cesium rhenium sulfide (Cs2Re2S5) (No. 167); r2SCAN+rVV10; calculated lowest direct bandgap: 1.18 eV; calculated band gap including spin-orbit coupling: 1.09 eV
CuIn2PSe2 (No. 119); r2SCAN+rVV10; energy offset between the first and second valence bands: 0.00 eV